Calculated properties

DFT-PBEsol predicts that Ag3VF8 (space group C222) has a unit-cell parameter a of 5.614 Å, a unit-cell edge length b of 10.79 Å and a c of 7.092 Å. HSEsol predicts that aluminum-site silicon in AlB2 (space group P6/mmm) (1 out of 8) has a density of states within about 0.4 eV of the Fermi energy of 0.111 states/eV per atom. HLE17 gives NbGaF6 (space group P312) a calculated HOMO-LUMO gap of 2.542 eV. PBEsol+D3(BJ) gives a neutral sulfur antisite on the bismuth site (3-fold site) in a sheet of Bi2Sb2S3Se3 (calculated in a cell of 30 atoms) (remark: doubtful) a valence band maximum below the vacuum level of 5.30 eV. TPSS gives W4PtCuAl10 (space group I4/mmm) (remark: doubtful: it includes the strain energy of another functional's geometry) a heat of formation of -0.12 eV atom⁻¹. DFT-r2SCAN gives aluminum-site nickel (site 3 of 3) in FeAl6 (space group Cmcm) (1 out of 24) a unit-cell parameter a of 7.427 Å, a unit-cell edge length b of 6.360 Å, a c of 8.590 Å, a doped-site bond distance d_avg, averaged over the 11 nearest neighbours of 2.708 Å and a relative variation of the volume per atom of -1.201 %. HSE03 gives a neutral arsenic antisite on the nickel site in CaNi2SiAs (space group I4mm) (calculated in a cell of 25 atoms) a density of states within about 0.4 eV of the Fermi energy of 0.362 states/eV per atom. DFT-PBEsol predicts that a neutral phosphorus vacancy defect (site 2 of 4) in InAl4P4As (space group Imm2) (supercell size: 30 atoms, reference: pure elements) has a formation energy E_f of 4.08 eV. DFT-r2SCAN gives a neutral bismuth antisite on the arsenic site in HgBiAs (space group P3m1) (supercell size: 27 atoms, reference: pure elements) a formation energy E_f of 0.12 eV. DFT-PBEsol gives Cd2ZnHg3S5Te (space group P1) an atomic volume of 25.5 Å³/atom. DFT-PBEsol gives a wurtzite-derived Mg2SbN3(100) slab (film 5.1 angstroms in thickness) a valence band maximum below the vacuum level of 4.72 eV. DFT-PBEsol gives the (001) surface plane of ferrous pseudobrookite (FeTi2O5) (film 5.0 angstroms in thickness) a WF of 3.79 eV.